Computed values

| formula | symmetry | case | theory | remark | mean electron effective mass [electron masses] |
|---|---|---|---|---|---|
| cubic perovskite LiBaH3 | - | - | LDA | - | 0.37 |
| Sn2GeSi3C6 | P-62m | - | r2SCAN+rVV10 | - | 0.39 |
| ordered SnS0.5Se0.5 | Amm2, #38 | free-standing 2D crystal, number of layers: 1 | rev-vdW-DF2 | - | 0.13 |
| ordered Sb2Se2.5S0.5 | Pmn21, #31 | - | PBE+D3(BJ) | - | 0.37 |
| Br3 Cl3 K1 Rb1 Se1 | R3m, #160 | - | r2SCAN+D3(BJ) | doubtful | 0.45 |
| Al2HfO5 | Cmcm | - | mBJ | doubtful | 1.46 |
| La2 O6 Sc1 Y1 | R3, #146 | - | PBE | doubtful | 1.26 |
| Mo1 Se1 Te1 | Pmma, #51 | - | PBE+D3(BJ) | - | 0.67 |